When a Ga dangling bond (backed by three N) after O addition, near the interface of SiO2 on the polar faces of Al0.25Ga0.75N (in Al0.25Ga0.75N, 0.6 Å from the metal-polar Al0.25Ga0.75N(0001)/SiO2 interface (no. 1)) is calculated with TASK (remark: one site in one model; a metastable level in HSE06; a lower structure may be missing; the passivant also bonds to other atoms; the passivant doesn't stay bonded at the defect; the defect moves or rebonds away from this site; the same calculation in HSE06 missed its lab check), the (+1/0) charge transition level above the VBM of Al0.25Ga0.75N is 0.49 eV.